Computed values

* ScZr5N4(100) surface [C2/m]: r²SCAN workfunction 3.30 eV
* NbIrZn [F-43m], (210) surface: r²SCAN workfunction 4.33 eV
* Co2PdNb4Te12(40-3) surface [C2/m], nonmagnetic calculation: r2SCAN+rVV10 workfunction 4.97 eV
* TiCuGa2 [P4/mmm], (211) surface: r²SCAN workfunction 4.25 eV
* TiMoC2(10-10) surface [P63/mmc]: r²SCAN workfunction 3.89 eV
* Y3Pd2Ag3(114) surface [Cmcm]: r2SCAN+rVV10 workfunction 3.65 eV
* NaAu2Al2(112) surface [P4/nmm]: r²SCAN workfunction 4.04 eV
* NbPd2Pt [Pmmn], (021) surface: r²SCAN workfunction 4.73 eV
* V5GeSi2 [I4/mcm], (213) surface: PBEsol workfunction 4.40 eV
* BaPdAs2 [Cmcm], (010) surface: r²SCAN workfunction 3.96 eV
* diniobium carbide(100) surface [Pnma]: r2SCAN+rVV10 workfunction 3.49 eV
* Hf3C2N(10-12) surface [P-3m1]: PBEsol workfunction 3.20 eV
* orthorhombic perovskite SrNbO3(001) surface: r²SCAN workfunction 2.74 eV
* Gd2PdAl3(10-12) surface [P63/mmc]: r²SCAN workfunction 3.24 eV
* KSn3Te4 [Cmmm], (110) surface: r2SCAN+rVV10 workfunction 3.00 eV
* YZr2N3(01-12) surface [P-3m1]: r2SCAN+rVV10 workfunction 1.90 eV
* Ta5Nb2W5(311) surface [C2/m]: r²SCAN workfunction 4.74 eV
* Ni5Zn2Si(114) surface [I4/mmm], nonmagnetic calculation: r²SCAN workfunction 4.88 eV
* Co3GaSnS2(0001) surface [R-3m], nonmagnetic calculation: r2SCAN+rVV10 workfunction 4.76 eV
* Ba2Ga3Ge(012) surface [Fmmm]: r2SCAN+rVV10 workfunction 3.14 eV
* Y3Ni2Al9(001) surface [Immm], nonmagnetic calculation: r²SCAN workfunction 3.52 eV
* hexagonal close-packed thulium(0001) surface: r2SCAN+rVV10 workfunction 3.52 eV [expt.: Tm (hcp, P63/mmc): work function = 3.12 eV (thermionic)]
* CrB-type tantalum monoboride(041) surface: r²SCAN workfunction 4.65 eV [expt.: TaB (Cmcm): work function = 2.9 eV]
* Hf2ZrN [Cmmm], (110) surface: r²SCAN workfunction 3.67 eV